First-principles data

Compound, Symmetry, Functional, Result
Al3CuRu2W2, "P4mm, No. 99", HSE12s+SOC, DOS within ~0.2 eV of EF 0.539 states/eV per atom
InAgMgSi, "Cm, No. 8", OFR2, DOS within ~0.2 eV of EF 0.292 states/eV per atom; Fermi-surface average of vF 6.057 10⁵ m/s